The (10-10) surface of Cd [P63/mmc] (15.4 Å slab, cut between atomic planes 1.71 Å apart, reconstructed in a cell of 2.96 × 11.61 Å, for the outermost Cd atom) was studied in r2SCAN (remark: may depend on the slab's thickness), where its QTAIM atomic charge equals 0.02 e and its nearest-neighbour Cd-Cd distance equals 2.959 Å.
The (0001) surface plane of hexagonal C (carbon) [P63/mmc] (graphitic structure, 20.0 Å slab, relaxed in the 1×1 cell, cut between atomic planes 3.33 Å apart, for the outermost C atom) was studied in r²SCAN+rVV10, where its QTAIM atomic charge equals 0.00 e.
The (001) surface plane of orthorhombic TiGe2 (titanium digermanide) [Fddd] (C54 structure, axes b < a < c, 17.5 Å slab, cut between atomic planes 2.19 Å apart, with Ti and Ge outermost on both sides, reconstructed in a cell of 5.04 × 8.63 Å, for the Ge atom 0.77 Å below the outermost atom) was studied in r2SCAN (remark: the slab may have begun to change phase, so it may depend on the thickness), where its QTAIM atomic charge equals -0.23 e and its nearest-neighbour Ge-Ge distance equals 2.557 Å.
The (111) surface plane of cubic GaAs (gallium(III) arsenide) [F-43m] (19.6 Å slab, with a stepped cut in a cell of 8.02 × 8.02 Å at 60°, on one of the slab's two faces, for the Ga atom 1.70 Å below the outermost atom) was studied in r2SCAN (remark: may depend on the slab's thickness), where its QTAIM atomic charge equals 0.76 e and its nearest Ga–As separation equals 2.482 Å.
The (111) surface plane of cubic AlAs (aluminum arsenide) [F-43m] (19.7 Å slab, with a stepped cut in a cell of 8.03 × 8.03 Å at 60°, on one of the slab's two faces, for the As atom 0.74 Å below the outermost atom) was studied in r2SCAN (remark: may depend on the slab's thickness), where its QTAIM atomic charge equals -1.84 e and its nearest As–Al separation equals 2.428 Å.
Within r2SCAN, the (111) surface plane of cubic CdSe (cadmium selenide) [F-43m] (21.2 Å slab, with a stepped cut in a cell of 8.67 × 8.67 Å at 60°, on one of the slab's two faces, for the Se atom 1.04 Å below the outermost atom) (remark: may depend on the slab's thickness) is found to have a QTAIM atomic charge of -0.83 e and a nearest Se–Cd separation of 2.616 Å.
Within r2SCAN, the (110) surface plane of orthorhombic HfSi2 (hafnium disilicide) [Cmcm] (C49 structure, axes c < a < b, 17.7 Å slab, cut between atomic planes 0.70 Å apart, with Si outermost on both sides, reconstructed in a cell of 3.64 × 15.05 Å, on one of the slab's two faces, for the outermost Si atom) (remark: r2SCAN probably overstates the clean faces' magnetism; may depend on the slab's thickness; the slab may have begun to change phase, so it may depend on the thickness) is found to have a Bader partial charge Q_B (min. of 2 distinct values) of -0.40 e, a Bader atomic charge (maximum of 2 unique values) of -0.06 e, a d_min(Si-Si), lower of 2 distinct values of 2.276 Å, a larger of the 2 distinct shortest Si–Si distances of 2.328 Å and an on-site magnetic moment m of 0.00 μB.
The (101) surface plane of tetragonal TaAl3 (tantalum trialuminide) [I4/mmm] (D022 structure, 17.5 Å slab, with a stepped cut in a cell of 5.04 × 7.40 Å at 73°, for the Al atom 0.74 Å below the outermost atom) was studied in r2SCAN (remark: r2SCAN probably overstates the clean faces' magnetism), where its QTAIM atomic charge equals 0.29 e, its nearest-neighbour Al-Al distance equals 2.676 Å and its on-site magnetic moment m equals 0.00 μB.
Within r2SCAN, the (110) surface plane of cubic SrO (strontia) [Fm-3m] (16.4 Å slab, with a stepped cut in a cell of 5.16 × 7.30 Å, for the O atom 1.71 Å below the outermost atom) is found to have a QTAIM atomic charge of -1.52 e and a nearest O–Sr separation of 2.407 Å.